Computed values

AlGa4P5 (I-4m2), at 1.5 GPa
functional: GGA-PBEsol
volume: 20 Å³ per atom

C2H2N2S2 (Pbca)
functional: evGW0@r²SCAN
calculated band gap: 5.5 eV

Li3AcSb2 (P-3m1)
functional: HSE
calculated band gap: 0.6 eV

Al2In2NAs3 (P-4m2)
functional: HSE
calculated band gap: 0.5 eV

Cr3Cu2SbS8 (R-3m)
functional: r²SCAN
transverse speed of sound in a polycrystal: 3.233 km/s
elastic Debye temperature: 409.7 K

ZrS2 (zirconium disulfide) (P63mc), +1% biaxial strain in the (0001) plane, other dimensions held
functional: HSE06+D3
calculated band gap: 2.0 eV
experiment: unstrained ZrS2 (P-3m1): band gap 1.82 eV

Te2I (ditellurium iodide) (C2/m), +4.5% shear strain between [001] and [010]
functional: vdW-DF-cx
calculated band gap: 0.3 eV
experiment: unstrained Te2I (phase not stated): band gap 0.69 eV (single crystal, thermal gap from conductivity, electrical conductivity vs temperature)

TaGaSrO5 (C2/c), -1.5% uniaxial strain along [010]
functional: GGA-PBEsol
mean electron mass: 0.69 electron masses